Calculated properties

BeCd5S4Te2 (space group P3m1) by DFT (r2SCAN) → bulk modulus B0 55 GPa
orthorhombic Cd3HgSe2Te2 (space group Amm2, No. 38) by PET-OMat-S (machine-learned potential) → bulk modulus B0 39 GPa
SmPt2Zn2 (space group P4/mmm) by MACE-MPA-0 (machine-learned potential) → bulk modulus B0 104 GPa
Ta5Ru (space group C2/m) by MACE-MPA-0 (machine-learned potential) → bulk modulus B0 253 GPa
tetragonal LaScRh2Te2 (space group P-4m2, No. 115) by PET-OMat-S (machine-learned potential) → bulk modulus B0 92 GPa
cubic Sr2SnPtO6 (space group Fm-3m, No. 225) by DFT-PBEsol → bulk modulus B0 163 GPa
monoclinic CrZn6Ga6 (space group C2/m, No. 12) by MACE-MPA-0 (machine-learned potential) → bulk modulus B0 62 GPa
cubic Rh2AgGe (space group Fm-3m, No. 225) by hybrid DFT (HSE06) → bulk modulus B0 203 GPa
NiCo6Pt (space group P-6m2) by MACE-MPA-0 (machine-learned potential) → bulk modulus B0 221 GPa
CaAgBi2 (space group P4/nmm) by DFT-PBEsol → bulk modulus B0 51 GPa
orthorhombic SnBrI (space group Pnma, No. 62), on the lattice of SnClI by r2SCAN+rVV10 → bulk modulus B0 25 GPa
tetragonal SrMg2Ag2 (space group I4/mmm, No. 139) by DFT-PBEsol → bulk modulus B0 45 GPa
trigonal CsMnVCl6 (space group P312, No. 149) by MACE-MPA-0 (machine-learned potential) → bulk modulus B0 17 GPa
triclinic FeVAs2O8F2 (space group P-1, No. 2) by PET-OMat-S (machine-learned potential) → bulk modulus B0 51 GPa
cubic CrMo3 (space group Fm-3m, No. 225), at 5 GPa by SevenNet-0 (machine-learned potential) → bulk modulus B0 261 GPa
orthorhombic Ca3ZnO4 (space group Amm2, No. 38) by MACE-MPA-0 (machine-learned potential) → bulk modulus B0 66 GPa
tetragonal IrAgNi2Al4 (space group I4mm, No. 107) by DFT-PBEsol → bulk modulus B0 166 GPa
tetragonal Hg2PbSiP4 (space group I-4, No. 82) by DFT-PBEsol → bulk modulus B0 68 GPa
trigonal Hf2TaPtS8 (space group P3m1, No. 156) by r2SCAN+rVV10 → bulk modulus B0 43 GPa
orthorhombic Mn3Co2Ni7 (space group Pmmm, No. 47) by MEAM (force field) → bulk modulus B0 179 GPa
monoclinic SrPdAl2 (space group P21/m, No. 11) by DFT (r2SCAN) → bulk modulus B0 56 GPa
BaAgBiS3 (space group P21/m) by MACE-MPA-0 (machine-learned potential) → bulk modulus B0 43 GPa
monoclinic Hg3Zn2CdS3Se3 (space group Cm, No. 8) by MACE-MPA-0 (machine-learned potential) → bulk modulus B0 47 GPa
orthorhombic NiGe3S4 (space group Pmmm, No. 47) by MACE-MPA-0 (machine-learned potential) → bulk modulus B0 78 GPa
CsRbPtC2 (space group P3m1) by HISS+SOC → bulk modulus B0 38 GPa
Pd9Ni2S (space group P4/mmm) by MACE-MPA-0 (machine-learned potential) → bulk modulus B0 145 GPa
hexagonal V2SiAs2S2 (space group P-6m2, No. 187) by PET-MAD-S 1.6 (machine-learned potential) → bulk modulus B0 95 GPa
BaFeNiP2 (space group F222) by DFT-PBEsol → bulk modulus B0 84 GPa
rhombohedral Pb2CdSnSe4 (space group R3m, No. 160) by PET-MAD-S 1.6 (machine-learned potential) → bulk modulus B0 52 GPa
tetragonal TiTaNiGa5 (space group P4/mmm, No. 123) by DFT-PBEsol → bulk modulus B0 137 GPa
Zr2Ni3Cu3 (space group R32) by MACE-MPA-0 (machine-learned potential) → bulk modulus B0 147 GPa
SrHfTeO6 (space group P312) by DFT (r2SCAN) → bulk modulus B0 99 GPa